DFT results

Al$_3$Sc (L12, Cu3Au structure type), Σ5 (210)[001] symmetric tilt GB, Mo on Sc site, substituting on the most open Sc site, one solute atom per 1.12 nm² by r2SCAN (remark: not checked against measurements) => segregation energy relative to a substitutional site in bulk Al$_3$Sc (negative = favorable segregation) 0.25 eV